With DFT (r2SCAN), we obtain for the hexagonal magnesium diboride (10-11) surface a surface energy of 1.89 J/m².
With DFT (r2SCAN), we obtain for the NaBa3Ti5Ta3O21 (1 0 0) surface (Cmc2_1) a surface energy of 1.12 J/m².
With r²SCAN+U, we obtain for the inverse spinel nickel gallate (2 1 1) surface (Imma) (remark: may be polar) a surface energy of 1.67 J/m².
With r²SCAN+rVV10, we obtain for the (1 0 1) surface of TaI4 (tantalum tetraiodide) (C2/m) a surface energy of 0.13 J/m².
Calculations on the MgRh2P (1 0 1) surface (Pnma) with DFT (r2SCAN) yield a surface energy of 1.50 J/m².
With DFT (r2SCAN), we obtain for the Ba3Au2Sn3 (1 3 1) surface (Cmcm) a surface energy of 0.56 J/m².
Calculations on the Sr7Pb3N2 (0 4 1) surface (Cmmm) with DFT (r2SCAN) yield a surface energy of 0.67 J/m².
With r²SCAN+rVV10, we obtain for the Sr2AlSbO6 (1 2 1) surface (I4/m) a surface energy of 1.71 J/m².
With DFT (r2SCAN), we obtain for the BeAl2SiN4 (1 1 1) surface (I-42m) (remark: may be polar) a surface energy of 3.26 J/m².
With r²SCAN+rVV10, we obtain for the AgCuHgGeTe4 (1 0 1) surface (I-4) a surface energy of 0.42 J/m².
With DFT (r2SCAN), we obtain for the Sr2GdBiO6 (1 1 -3) surface (P2_1/c) a surface energy of 1.15 J/m².
Calculations on the Mo5B3 (1 0 5) surface (I4/mcm) with DFT (r2SCAN) yield a surface energy of 3.33 J/m².